Computed values

ωB97M-V//ωB97X-D3(BJ) predicts that the gas-phase dissociative electron attachment e⁻ + Se(SiMe3)F → Se(SiMe3) + F⁻ (remark: not checked against measurements) has a thermochemical threshold energy at 0 K of -0.01 eV. ωB97X-D3(BJ) gives gaseous BrNO⁺ (doublet, cation of: nitrosyl bromide) a harmonic wavenumber (mode 1 of 3 in ascending order) of 151 cm-1, a harmonic wavenumber (mode 2 of 3 in ascending order) of 329 cm-1 and a harmonic wavenumber (mode 3 of 3 in ascending order) of 2351 cm-1. r2SCAN meta-GGA predicts that normal Zn-O bond near the interface of a-HfO$_2$ on a-InGaZn$_4$O$_7$ (0.2 Å into the amorphous HfO2 from interface 1, total charge 0, reaction: among the atoms of Zn-O + H2O, a step that breaks O-Hf and O-H and forms Ga-O, Zn-O, Zn-O, O-Hf and O-H) (remark: one path at one site in one model; the products have a lower arrangement; not checked against measurements) has a reaction energy (final less initial state) of 0.53 eV. rev-vdW-DF2 gives C2 on Al/Sc-terminated Al$_3$Sc(111) with 13.8 preadsorbed Al atoms/nm² (A = 1.16 nm²) (remark: this method missed its lab check on clean surfaces) a formation energy (against CH4(g) and H2(g)) of 3.61 eV. r2SCAN+rVV10 gives CH$_4$ on hydroxylated α-Al$_2$O$_3$(0001) with 15.3 bridging OH per nm² (adsorbed as the whole molecule, 0.73 per square nanometre) a deformation energy of the surface of 0.00 eV, a deformation energy of the adsorbate of 0.00 eV, an interaction energy of the deformed adsorbate and surface of -0.17 eV, a nonlocal dispersion term of the adsorption energy of -0.10 eV, a zero-point energy change on adsorption of 0.03 eV and a highest harmonic wavenumber of the adsorbate of 3139 cm-1. r2SCAN meta-GGA gives an O atom (bonded to 3 In and 1 Zn; 3.80 Å from the defect) at an O vacancy holding one H (charge +1; as H on metal; the missing O was bonded to 3 In and 1 Zn; nearest metals Zn at 1.9 Å, In at 2.1 Å, In at 2.2 Å, In at 2.4 Å and In at 3.6 Å) in a-InGaZnO (In:Ga:Zn = 4:1:1) (remark: such values missed their lab check; a learned potential made the glass) a quadrupole coupling C_Q of ¹⁷O of -2.64 MHz and a field-gradient asymmetry η of 0.84. LAK on r2SCAN geometries predicts that an O atom (bonded to 4 In; 3.95 Å from the defect) at an O vacancy (charge 0; the missing O was bonded to 2 In and 2 Zn; nearest metals In at 1.7 Å, Zn at 1.9 Å, In at 2.1 Å, Zn at 2.1 Å and Ga at 3.4 Å) in low-density non-crystalline InGaZnO$_4$ (mass density 5.24 g/cm³) (remark: such values missed their lab check; a learned potential made the glass) has a quadrupole coupling C_Q of ¹⁷O of -2.12 MHz. r2SCAN on HSE06 geometries gives C on Si's site next to interstitial O in β-Si3N4 in P63/m (charge -1, spin 1/2, about C1 symmetry, nucleus: N with 3 Si at 1.73 to 1.75 Å, 2.75 Å from the atom with the most spin) (remark: this charge is never the stable one) a quadrupole coupling eQVzz/h of ¹⁴N of -2.23 MHz and a net spin on the atom (in its Voronoi cell) of 0.029 electrons. As measured, Ta (Im-3m) has a cohesive energy of 8.089 eV per atom (0 K). DFT (PBEsol) predicts that Ta in Im$\bar{3}$m, No. 229 has a cohesive energy of 8.93 eV/atom. transition-state theory on r2SCAN+rVV10 predicts that the reaction Hf(NMe2)4 → C8H23HfN4* + H* (by C-H scission; Hf(NMe2)4 = tetrakis(dimethylamido)hafnium) at a full inhibitor layer of bis(dimethylamino)dimethylsilane (bound by SiMe2(NMe2)2 → SiC4H12N* + C2H6N*; 1.3 per nm²), less one molecule per cell, on bare tungsten(110) (cell footprint 1.48 nm², gas pressure set to 10 Pa) (remark: not checked against measurements; with estimated vibrations) has a log10 of the net rate per site in s⁻¹, ignoring competing reactions (150 °C) of 4.1, a log10 of the net rate per site in s⁻¹, ignoring competing reactions (250 °C) of 4.1 and a log10 of the net rate per site in s⁻¹, ignoring competing reactions (350 °C) of 4.0. PBE0-D3(BJ)//ωB97X-D3(BJ) predicts that the gas-phase dissociative ionization e⁻ + AlH3(NCMe) → AlH3⁺ + MeCN + 2 e⁻ (NCMe: acetonitrile) (remark: not checked against measurements) has a thermochemical threshold energy at 0 K of 11.15 eV. r2SCAN+rVV10 predicts that wurtzite AlN co-doped with Ca (25% of cation sites) and Ta (12.5% of cation sites) (fully relaxed, single Al$_{30}$Ca$_{12}$Ta$_6$N$_{48}$ SQS, single domain) (remark: not checked against measurements) has a piezoelectric constant e33 of 2.19 C/m², a piezoelectric constant e31 of -0.42 C/m², a piezoelectric constant e15 of -0.30 C/m² and a piezoelectric constant e31,f of a clamped film of -1.92 C/m². ωB97M-V/SMD//B3LYP-D4 predicts that the fourth intermediate in the aqueous cleavage of the Si-O bond of Si(NH2)3-OSiH3 (a cluster model of silicon oxynitride) by HF with H3O⁺ (3 further explicit waters, etchant at 1 mol/L, its parts already together, associative path; at this point: adduct) has a Si-O Wiberg bond order (bond to the leaving group) of 0.58, an intrinsic atomic orbital charge on the central Si of 1.80 e, an intrinsic atomic orbital charge on the leaving O of -1.04 e and a Si-F Wiberg bond order (new bond) of 0.48. r2SCAN+rVV10 gives one iron atom on an unsupported 1H-MoS$_2$ monolayer with two neighbouring sulfur vacancies on the upper side (as adsorbed, bottom-side approach) a Bader charge of Fe of 0.81 e, a Hirshfeld moment of Fe of 2.84 μB, a net spin moment of 2 μB, a shortest Fe-S distance of 2.20 Å and a shortest Fe-Mo distance of 2.59 Å. PBEsol on r2SCAN+rVV10 geometries gives a shorted capacitor of polar (Pca21) Hf0.5Zr0.5O2 (001) between Mo(110) electrodes (8 cation planes thick, ordered alloy, bcc Mo strained to fit the film, abrupt single-domain model, polarization counted from cubic fluorite, with 1/2 F added for each outermost cation at its top interface, at the bottom electrode) (remark: the same calculation in r2SCAN+rVV10 missed its lab check; includes any change in the interface's bonding) a change in the electron barrier on polarization switching (pointing away from the electrode minus toward it) of 0.12 eV. harmonic transition-state theory on optB88-vdW//rev-vdW-DF2 predicts that the reaction C2H2* → CHC* + H* on Si-terminated TiSi(210) (axes b < c < a) (remark: the same calculation in rev-vdW-DF2 missed its lab check on barriers) has a log10 of the forward rate constant in s⁻¹ (200 °C) of 0.2, a log10 of the forward rate constant in s⁻¹ (300 °C) of 2.5, a log10 of the forward rate constant in s⁻¹ (400 °C) of 4.1, a log10 of the backward rate constant in s⁻¹ (300 °C, per site at unit coverages) of 6.7 and a log10 of the reaction probability per collision from the gas (300 °C) of 0.0. r2SCAN-D4//PBE0-D3(BJ) predicts that the gas-phase reaction TiCp(NMe2)3 + H2O → TiCp(NMe2)2(OH) + HNMe2 (remark: not checked against measurements; the barrier from the reactants' complex may be much higher) has an activation enthalpy at 298 K (one step, from separated reactants) of 12.9 kJ/mol. transition-state theory on RPBE//r2SCAN+rVV10 predicts that the etch step *MoO2 + *O → MoO3(g) (the Mo is an adatom, and takes O from the terrace) on Mo(110) with 8.0 O per nm² on its terrace (1.12 nm² cell) (remark: not checked against measurements; a higher saddle may lie on the way; the products lie above the transition state; the saddle may be that of another motion) has a log10 of the rate constant of crossing the barrier in s⁻¹ (25 °C) of 1.1, a log10 of the rate constant of crossing the barrier in s⁻¹ (250 °C) of 6.1 and a log10 of the rate constant of crossing the barrier in s⁻¹ (600 °C) of 8.7. scalar-relativistic MP2 gives the isolated neutral As–Ir diatomic system (lowest-energy state found, classical scattering from the repulsive branch, as a function of c.m. collision energy) (remark: not checked against measurements) a momentum-transfer cross section (at 100 eV) of 4.67 Å², a momentum-transfer cross section (at 300 eV) of 3.09 Å², a momentum-transfer cross section (at 1000 eV) of 1.75 Å² and a momentum-transfer cross section (at 3000 eV) of 0.975 Å². ωB97X-D3(BJ) gives gaseous BO⁺ (singlet, cation of: boron monoxide) a zero-point energy of 0.124 eV and a harmonic wavenumber of 1995 cm-1. TASK on r2SCAN geometries gives tin-doped 4H-SiC (P6_3mc) containing 3.0×10²¹ cm⁻³ of substitutional Sn_C (6.25% of that sublattice) (neutral dopants periodically arranged on hexagonal sites (4 Si neighbors, symmetry 3m), undoped lattice constants from r2SCAN, SOC omitted) (remark: not checked against measurements; another form is close in energy, and other methods may prefer it; the doped cell is a semimetal) a band velocity relative to the undoped band's (corrected for the array's band folding, conduction band, at the level that one electron per dopant would reach) of 0.92, a spectral weight kept by the unfolded band (conduction band, at the level that one electron per dopant would reach) of 73 %, a share of the band on Sn (conduction band, at the level that one electron per dopant would reach) of 5.4 % and a share of the band on the replaced atom before doping (conduction band, at the level that one electron per dopant would reach) of 1.5 %. r2SCAN meta-GGA predicts that one added water molecule (whole or as two hydroxyls) in amorphous In-Ga oxide (In:Ga = 2:1) (charge 0, as two hydroxyls, with O bonded to Ga at 1.91 Å, In at 2.25 Å, and O bonded to In at 2.09 Å, In at 2.13 Å) (remark: a learned potential made the glass) has a highest harmonic wavenumber of the defect's atoms, with the host held of 3596 cm-1 and a mean Bader charge of that O of -1.29 e. r2SCAN meta-GGA gives TaN in Fm-3m (in shear on (110) along [1-10], other stresses relaxed) (remark: this method missed its lab check; in r2SCAN the structure is unstable, or nearly so, even before it's strained; earlier instabilities weren't tested) an ideal shear strength (first peak of the true stress) of 23.0 GPa and a ratio of the ideal strength to the shear modulus of 0.074. r2SCAN-D4//PBE0-D3(BJ) gives the gas-phase reaction SnMe3(NHEt) → SnHMe3 + HN=CHMe (remark: not checked against measurements) an activation enthalpy at 298 K (one step) of 219.3 kJ/mol. HSE06 on r2SCAN geometries gives an O atom (bonded to 4 Zn; 2.49 Å from the defect) at an O vacancy (charge +2; the missing O was bonded to 1 In and 3 Zn; nearest metals Zn at 1.7 Å, In at 2.0 Å, Zn at 2.6 Å, Zn at 3.1 Å and Zn at 3.2 Å) in a-InZnO (In:Zn = 1:3) (remark: such values missed their lab check; a learned potential made the glass) a quadrupole coupling C_Q of ¹⁷O of 3.17 MHz. r2SCAN+rVV10 gives a free-standing (110) film of 6 cation layers cut from tetragonal (P42/nmc) Hf0.5Zr0.5O2 (indexed on a 3.6 × 3.6 × 5.2 Å cell, Hf and Zr in alternate planes, with 3 H2O taken up on each face per 26 Å² cell) (remark: the same calculation in HSE06 missed its lab check; some molecules are loosely bound and turn easily; sensitive to the arrangement of H; the k-mesh can miss a band edge) an ionisation energy (from the bulk band edge, face with the higher vacuum level) of 6.37 eV and an ionisation energy (from the bulk band edge, face with the lower vacuum level) of 6.05 eV. harmonic transition-state theory on r2SCAN+rVV10//rev-vdW-DF2 gives the reaction SiF* + H* → HF* + Si* on Ir(111) (remark: the same calculation in rev-vdW-DF2 missed its lab check on barriers) a log10 of the forward rate constant in s⁻¹ (200 °C, per site at unit coverages) of -13.7, a log10 of the forward rate constant in s⁻¹ (300 °C, per site at unit coverages) of -9.0, a log10 of the forward rate constant in s⁻¹ (400 °C, per site at unit coverages) of -5.7 and a log10 of the backward rate constant in s⁻¹ (300 °C, per site at unit coverages) of 9.9. HSE06 hybrid DFT predicts that Ni on Si's site in diamond cubic Si in Fd-3m (charge -1, spin 1/2, about Cs symmetry, nucleus: Si with 4 Si at 2.36 Å, 5.98 Å from the atom with the most spin, mean of 2 alike) (remark: not the lowest state that a search found; the ground state is unsure) has a net spin on the atom (in its Voronoi cell) of 0.023 electrons, a net s spin on the atom (in its PAW sphere) of 0.002 electrons, a net p spin on the atom (in its PAW sphere) of 0.009 electrons and a net d spin on the atom (in its PAW sphere) of 0.001 electrons. PBEsol ΔSCF on HSE06 geometries gives an O atom (bonded to 3 Hf at 1.95 to 2.23 Å; 0.1 Å into the amorphous SiO2 from the SiO2/HfO2 interface nearest the channel's lower face) in a stack of HfO2/SiO2 on Si(001) (remark: atoms' shifts narrowly missed their lab check; one small model of the interface; a final state kept from drawing electrons into an empty level) a core-level O 1s binding-energy shift (relative to the mean line inside the amorphous SiO2 on the channel's upper face) of -1.03 eV, an initial-state part of the O 1s shift (relative to the mean line inside the amorphous SiO2 on the channel's upper face) of 0.01 eV and a final-state (screening) part of the O 1s shift (relative to the mean line inside the amorphous SiO2 on the channel's upper face) of -1.04 eV. HSE06 on r2SCAN geometries predicts that an O atom (bonded to 2 In and 1 Ga; to 2 In and 2 Ga without the defect; 3.63 Å from the defect) at interstitial H (charge +1; as a hydroxyl; nearest metals Ga at 2.5 Å, Ga at 2.7 Å, In at 2.7 Å, In at 2.7 Å and Ga at 2.8 Å) in a-InGaO (In:Ga = 1:1) (remark: such values missed their lab check; a learned potential made the glass) has a quadrupole coupling C_Q of ¹⁷O of -3.39 MHz. r2SCAN+rVV10 predicts that a short-circuited LaNiO$_3$/PbZr$_{0.5}$Ti$_{0.5}$O$_3$/LaNiO$_3$ (001) capacitor with a tetragonal P4mm film and NiO$_2$-terminated electrodes (17 cation planes thick, ending in PbO, ordered alloy, cubic perovskite LaNiO3 strained to fit the film, abrupt single-domain model, planes counted from the interface that the polarization points away from) (remark: not checked against measurements; the electrode is strained by up to 5.1%) has an out-of-plane polar cation-anion offset in cation plane 1 of 0.33 Å, an out-of-plane polar cation-anion offset in cation plane 2 of 0.29 Å, an out-of-plane polar cation-anion offset in cation plane 3 of 0.39 Å, an out-of-plane polar cation-anion offset in cation plane 4 of 0.31 Å, an out-of-plane polar cation-anion offset in cation plane 5 of 0.41 Å and an out-of-plane polar cation-anion offset in cation plane 6 of 0.31 Å. r2SCAN meta-GGA predicts that monoclinic HfO$_2$, space group P21/c, doped with scandium (6.25% of cation sites) and containing 1.56% compensating oxygen vacancies (in-plane lattice fixed to the polar phase's (111) plane at +3% biaxial strain, most stable orientation of this phase, one Hf$_{30}$Sc$_2$O$_{63}$ special quasirandom structure) (remark: not checked against measurements) has a mean static permittivity (at fixed strain) of 18.7, a static permittivity normal to the film (at fixed strain, with its long axis at about 55° to the film's normal, its twofold axis at about 55° to the film's normal and the normal within its obtuse angle) of 18.7, a mean optical permittivity of 4.62, a lowest principal static permittivity (at fixed strain) of 15.4, a middle principal static permittivity (at fixed strain) of 19.3 and a highest principal static permittivity (at fixed strain) of 21.4.